Simulation summary

AlGaNa2O12Si4 (C2) / r2SCAN+rVV10 (remark: doubtful: it includes the strain energy of another functional's geometry) / energy of mixing from NaAlSi2O6 and NaGaSi2O6 in the C2/c structure: 0.436 meV/atom